We ran LDA+SOC on Mg8Ir2MnCu in #89 (remark: not the ground state; doubtful: it includes the strain energy of another functional's geometry) and found that its energy relative to the composition-weighted average of Mg4IrCu and Mg4IrMn in their I422 forms is 2.107 meV/atom.